First-principles data

Calculations on AlIn4P4Sb [P1] with rev-vdW-DF2 yield an electron effective mass m* of 0.05 m₀.

Calculations on GaAl4BP6 [Cm] with PBEsol+D3(BJ) yield an electron effective mass m* of 0.36 m₀.

With SCAN+rVV10, we obtain for Mg4Zn3O7 [I4/mmm] an electron effective mass m* of 0.38 m₀.

With DFT (PBEsol), we obtain for AsGa7P6 [R3m] (remark: doubtful) an electron effective mass m* of 0.30 m₀.

Calculations on CCl2La2 [P-3m1] with r²SCAN+D3(BJ) yield an electron effective mass m* of 0.60 m₀.

With r²SCAN+rVV10, we obtain for MgS4W [C2/c] an electron effective mass m* of 0.83 m₀.

With GFN1-xTB (tight binding), we obtain for C4HfSi3 [Amm2] an electron effective mass m* of 0.63 m₀.

Calculations on Ba3Pb2S8Sr [C2] with rev-vdW-DF2 (remark: doubtful) yield an electron effective mass m* of 0.68 m₀.